First-principles data

1. Al$_{2}$In$_{4}$NSb$_{3}$As$_{2}$ (Pm): r²SCAN+D4 (remark: doubtful: it includes the strain energy of another functional's geometry) alloy formation enthalpy from the Pm parent compounds In$_{4}$Al$_{2}$NSb$_{5}$ and In$_{4}$Al$_{2}$NAs$_{5}$ 0.927 meV per atom